Task: estimate the HSE result for interstitial N in bixbyite In2O3 (space group Ia-3) (charge +3) (remark: rough, as an atom is too loosely held to be harmonic).
Answer: on-site IFC of N (softest axis) 9.0 eV/Å², intermediate principal value of the onsite force-constant tensor Φ_ii of the nitrogen atom 57.7 eV/Å² and maximum principal value of the onsite force-constant tensor Φ_ii of the nitrogen atom 60.7 eV/Å²